Computed values

We ran RPBE on S grain boundary diffusion along the Σ9 (114)[1-10] symmetric tilt boundary in fcc Rh (remark: the same calculation in r2SCAN missed its lab check) and found that its segregation energy relative to the most stable site in bulk Rh (negative = favourable) is -0.86 eV.